DFT results

| compound | symmetry | method | result |
|---|---|---|---|
| FeCo2Ge4 | C2/m | MACE-MPA-0 (machine-learned potential) | Voigt–Reuss–Hill shear modulus 49.20 GPa; E<sub>VRH</sub> 123.5 GPa; ν<sub>H</sub> 0.255; aggregate compressional wave velocity V<sub>P</sub> 4.485 km s⁻¹; aggregate shear-wave velocity V<sub>S</sub> 2.572 km s⁻¹; Debye temperature derived from elastic moduli 346.4 K |
| HfTa<sub>2</sub>Fe<sub>3</sub> | P4/mmm | HSE06 | calculated band gap 0.00 eV |